First-principles data

When the elementary step SiClCH₃* + * → SiCH₃* + Cl* on Ru(0001) is calculated with r2SCAN+rVV10//rev-vdW-DF2 (remark: not checked against measurements), the reaction energy (each species adsorbed separately) is -0.85 eV.